Computed values

Sn₆Se₁₁S (Cm, No. 8) was studied in LDA (remark: doubtful: it includes the strain energy of another functional's geometry), where its energy of mixing from SnS2 and SnSe2 in the R-3m structure equals 1.937 meV/atom.

Sn₃Se₄S₂ (Cm, No. 8) was studied in HSE06+D3(BJ) (remark: doubtful: it includes the strain energy of another functional's geometry), where its energy of mixing from SnS2 and SnSe2 in the R-3m structure equals 8.329 meV/atom.